DFT results

| compound | space group | theory | result |
|---|---|---|---|
| LiRh2P | Fm-3m | PBEsol | logarithmic mean energy of the phonons that couple 16.3 meV; product of λ and the phonons' mean square energy 123 meV²; thermodynamic critical field at 0 K 0 mT |
| Li2PdSi2 | I41/amd | PBEsol | logarithmic mean energy of the phonons that couple 21.2 meV; London penetration depth without defects 41 nm; coherence length without defects 1160 nm; product of λ and the phonons' mean square energy 328 meV² |
| CuPSe3 | P-31m | PBEsol | logarithmic mean energy of the phonons that couple 6.2 meV; London penetration depth without defects 124 nm; coherence length without defects 23 nm; spread of the superconducting gap over the Fermi surface 58 %; product of λ and the phonons' mean square energy 156 meV² |
| LaTc4Si2 | Cmmm | PBEsol | logarithmic mean energy of the phonons that couple 20.4 meV; London penetration depth without defects 70 nm; coherence length without defects 48 nm; spread of the superconducting gap over the Fermi surface 61 %; product of λ and the phonons' mean square energy 409 meV² |
| PdTl2 | I4/mcm | PBEsol | logarithmic mean energy of the phonons that couple 7.1 meV; London penetration depth without defects 47 nm; coherence length without defects 760 nm; product of λ and the phonons' mean square energy 38 meV² |
| NaCu2P2 | I4/mmm | PBEsol | logarithmic mean energy of the phonons that couple 18.8 meV; product of λ and the phonons' mean square energy 131 meV² |
| Cu2PSe4 | I-42m | PBEsol | logarithmic mean energy of the phonons that couple 11.3 meV; London penetration depth without defects 95 nm; coherence length without defects 76 nm; spread of the superconducting gap over the Fermi surface 20 %; product of λ and the phonons' mean square energy 246 meV² |
| CaPdBi | F-43m | PBEsol | logarithmic mean energy of the phonons that couple 9.8 meV; London penetration depth without defects 53 nm; coherence length without defects 1194 nm; product of λ and the phonons' mean square energy 63 meV² |
| TiCuSn | P63mc | PBEsol | logarithmic mean energy of the phonons that couple 16.5 meV; product of λ and the phonons' mean square energy 100 meV²; thermodynamic critical field at 0 K 0 mT |
| Ba2ZnGeSi2 | Imm2 | PBEsol | logarithmic mean energy of the phonons that couple 11.7 meV; London penetration depth without defects 81 nm; coherence length without defects 254 nm; spread of the superconducting gap over the Fermi surface 81 %; product of λ and the phonons' mean square energy 151 meV² |
| Sc2RuZn3 | R-3m | PBEsol | logarithmic mean energy of the phonons that couple 15.2 meV; London penetration depth without defects 53 nm; coherence length without defects 1370 nm; product of λ and the phonons' mean square energy 125 meV²; thermodynamic critical field at 0 K 3 mT |
| SrSn2 | R-3m | PBEsol | logarithmic mean energy of the phonons that couple 9.3 meV; product of λ and the phonons' mean square energy 17 meV² |
| Zr2ReAg | P4/mmm | PBEsol | logarithmic mean energy of the phonons that couple 12.5 meV; London penetration depth without defects 53 nm; coherence length without defects 93 nm; spread of the superconducting gap over the Fermi surface 40 %; product of λ and the phonons' mean square energy 168 meV² |
| Tc2Pd4N | P3m1 | PBEsol | logarithmic mean energy of the phonons that couple 20.0 meV; London penetration depth without defects 46 nm; coherence length without defects 791 nm; spread of the superconducting gap over the Fermi surface 205 %; product of λ and the phonons' mean square energy 283 meV² |
| ScMoC2 | R-3m | PBEsol | logarithmic mean energy of the phonons that couple 25.7 meV; London penetration depth without defects 59 nm; coherence length without defects 22 nm; spread of the superconducting gap over the Fermi surface 47 %; product of λ and the phonons' mean square energy 1563 meV² |
| SrPt3P | I4mm | PBEsol | logarithmic mean energy of the phonons that couple 13.4 meV; London penetration depth without defects 69 nm; coherence length without defects 64 nm; spread of the superconducting gap over the Fermi surface 37 %; product of λ and the phonons' mean square energy 275 meV² |
| Hg3In | Pm-3m | PBEsol | logarithmic mean energy of the phonons that couple 3.7 meV; London penetration depth without defects 35 nm; coherence length without defects 394 nm; spread of the superconducting gap over the Fermi surface 21 %; product of λ and the phonons' mean square energy 27 meV² |
| ScHf3C4 | Pm-3m | PBEsol | logarithmic mean energy of the phonons that couple 40.4 meV; product of λ and the phonons' mean square energy 580 meV² |
| Na2PdH3 | Immm | PBEsol | logarithmic mean energy of the phonons that couple 48.7 meV; London penetration depth without defects 53 nm; coherence length without defects 662 nm; spread of the superconducting gap over the Fermi surface 53 %; product of λ and the phonons' mean square energy 2826 meV² |
| ScMg2Zr2 | I4/mmm | PBEsol | logarithmic mean energy of the phonons that couple 14.2 meV; London penetration depth without defects 67 nm; coherence length without defects 350 nm; spread of the superconducting gap over the Fermi surface 91 %; product of λ and the phonons' mean square energy 142 meV² |
| Y4SiSb2Br | I4/mmm | PBEsol | logarithmic mean energy of the phonons that couple 14.6 meV; product of λ and the phonons' mean square energy 79 meV² |
| Be4Al3B4 | I4/mmm | PBEsol | logarithmic mean energy of the phonons that couple 50.6 meV; London penetration depth without defects 44 nm; coherence length without defects 598 nm; spread of the superconducting gap over the Fermi surface 38 %; product of λ and the phonons' mean square energy 1406 meV² |
| In3Pb4 | R-3m | PBEsol | logarithmic mean energy of the phonons that couple 5.2 meV; London penetration depth without defects 36 nm; coherence length without defects 204 nm; spread of the superconducting gap over the Fermi surface 30 %; product of λ and the phonons' mean square energy 42 meV² |
| TcP | Pnma | PBEsol | logarithmic mean energy of the phonons that couple 24.4 meV; London penetration depth without defects 71 nm; coherence length without defects 95 nm; spread of the superconducting gap over the Fermi surface 57 %; product of λ and the phonons' mean square energy 463 meV² |